Simulation summary

gas-phase dissociative ionization e⁻ + Zr(OMe)3 → Zr(OMe)2 + OCH3⁺ (rearranged) + 2 e⁻ | B2GP-PLYP-D3(BJ)//ωB97X-D3(BJ) (remark: not checked against measurements; a ground state's spin is unsure) | thermodynamic threshold (T = 0 K): 12.44 eV
α-quartz silica (P3221), interstitial H (H_i), q = -1 | DFT (r2SCAN) (remark: such values missed their lab check; the frozen core may make Si's shifts 10 to 20% too large) | initial-state ΔBE(Si 2p) vs. defect-free crystal (single atom at r = 1.5 Å from defect center): -2.03 eV | initial-state ΔBE(Si 2p) vs. defect-free crystal (single atom at r = 2.7 Å from defect center): -1.17 eV | initial-state ΔBE(Si 2p) vs. defect-free crystal (single atom at r = 2.8 Å from defect center): -1.16 eV | initial-state ΔBE(Si 2p) vs. defect-free crystal (single atom at r = 3.0 Å from defect center): -0.66 eV | initial-state ΔBE(Si 2p) vs. defect-free crystal (single atom at r = 3.1 Å from defect center): -0.73 eV | initial-state ΔBE(Si 2p) vs. defect-free crystal (single atom at r = 3.3 Å from defect center): -0.71 eV
amorphous InGaZnO4 quenched at 270 K/ps, Zn atom (bonded to 5 O at 1.92 to 2.10 Å), defect-free quenched configuration #5 | LAK on r2SCAN geometries (remark: such values missed their lab check; a learned potential made the glass) | zinc-67 quadrupolar coupling C_Q: 23.6 MHz
ruthenium (Ru) (P63/mmc), [1-100] shear on (0001) at fixed hydrostatic p = 4 GPa, other σij relaxed, σ and ε taken with respect to the unsheared state at p | DFT (r2SCAN) | true stress in shear at 17.5% strain: 10.5 GPa